We ran rev-vdW-DF2 on the band of the Si-O stretch of OH bonded to Si (mixed with the bend of OH bonded to Si; motion of the slab's own bonds; 6 modes per cell) at the reacting site before the step O-H* + SiMe2(NMe2)2 → O-SiMe(NMe2)2* + CH4 on hydroxylated (101) face of α-cristobalite SiO2 with 4.9 OH nm⁻² present as single silanols (1.6 nm² per periodic cell) (remark: such values missed their lab check in r2SCAN+rVV10) and found that its harmonic wavenumber (intensity-weighted mean) is 895 cm-1.